Formula	Space group	System	Theory	Calculated electronic band gap [eV]
tungsten digermanide	I4/mmm	(101)-oriented surface, film 12.3 angstroms in thickness	r2SCAN+SOC	0.00
ScHfZn2	-	(110) film, about 9 Å thick, with Zr for the outermost Hf	PBEsol	0.00
Rh2Pd	I4/mmm	(100) surface, 8.1 Å film	BLYP	0.00
AgSnMnTe3	P21/m	-	HSE06	0.00